First-principles data

crystal, space group, case, functional, remark, result
Al₂PAs, P3m1, constrained to the Ga₂PAs lattice, HISS, -, computed band-gap energy 2.61 eV
NiAgTe, P4/nmm, -, HISS, -, lowest Γ-point phonon frequency excluding acoustic modes (imaginary reported as negative) 61.05 cm-1
V₅Pd, Cmmm, -, HSE06, -, lowest Γ-point phonon frequency excluding acoustic modes (imaginary reported as negative) 150.3 cm-1
RbCuO, I4/mmm, -, DD-RSH-CAM, -, computed band-gap energy 4.32 eV
CdY₂PbO₆, R3, -, r2SCAN, -, E_form -2.47 eV/atom
Na₄Be₄AsP₃, I4mm, P = 9 GPa, HSE06, -, computed band-gap energy 2.18 eV
rock-salt BaO, Fm3̄m, -, HSE06, -, atomic volume 21.1 Å^3/atom
SnAs, C2/m, -, optB88-vdW, -, computed band-gap energy 0.00 eV
KTaF₆, R3̄, -, TM, -, computed band-gap energy 6.47 eV
CuHg₂BSe₂S₂, Pmn2₁, -, r2SCAN, without LO-TO splitting, highest optical phonon frequency at Γ 646 cm-1
D1a MoNi₄, -, "+3% (001) biaxial strain, out-of-plane dimension fixed", PBEsol, -, lowest Γ-point phonon frequency excluding acoustic modes (imaginary reported as negative) 186.9 cm-1
Cd₂Be₂S₃Se, Amm2, P = 5 GPa, PBEsol, -, static dielectric constant 9.1